When SnTiO4 (No. 113) (temperature: 300) is calculated with DFT-r2SCAN, the c-axis phonon thermal conductivity κ_ph at T = 300 K (Boltzmann transport equation, r²SCAN meta-GGA) is 7.32 W/(m·K).